Calculated properties

GGA-PBE predicts that Au2PbS3 (space group Cc) (+1% uniaxial deformation along [010]) has a maximum distance from Au to its first-shell neighbors of 2.313 Å.
LDA predicts that CrB (space group Cmcm) (+2% uniaxial strain along [010]) has a mean density of states in a window of roughly ±0.2 eV centred on EF of 0.654 states/eV per atom, a mean Fermi speed of 3.479 10⁵ m/s, an energy relative to the unstrained structure of 5.440 meV/atom and a uniaxial tensile stress (negative in compression) of 10.77 GPa.
GGA-PBE gives cubic Cu2Se (space group Fm-3m) (remark: doubtful: it includes the strain energy of another functional's geometry) a formation energy of 0.07 eV per atom. Measurements on it find a formation enthalpy of -55 kJ/mol (α cubic).
r²SCAN predicts that Na2Si2O5 (space group P4/mmm) has a CBM effective mass of 0.42 mₑ.
PET-OMAD-S (machine-learned potential) gives monoclinic LaTaO4 (+1% uniaxial deformation along [010]) an energy relative to the unstrained structure of 1.328 meV/atom and a uniaxial tensile stress (negative in compression) of 1.079 GPa.
GGA-PBE predicts that K2BiNbO6 (space group Fm-3m) (lattice fixed to that of K2TaNbO6) (remark: doubtful) has a calculated min. direct gap of 0.918 eV.
GGA-PBE gives PbCdS2 (space group R3m) a formation energy of -0.49 eV per atom.
r²SCAN predicts that NbSn2 (space group Fddd) (lattice fixed to that of VSn2) has a mean density of states in a window of roughly ±0.4 eV centred on EF of 0.455 states/eV per atom.
GGA-PBEsol predicts that NiAs-type MoN (ε_biax = +1.6% in the (11-20) plane, all other strains zero) (remark: doubtful) has an energy relative to the unstrained structure of 14.13 meV/atom.
r²SCAN+D3(BJ) gives AlBN2 (space group P-4m2) (ε_biax = +1% in the (110) plane) a CBM effective mass of 0.40 mₑ.
SevenNet-l3i5 (machine-learned potential) gives Na3Bi2PS6 (space group P-3m1) a formation energy of -0.59 eV per atom.
GGA-PBEsol gives ZnHfO3 (space group R3c) a calculated min. direct gap of 3.536 eV.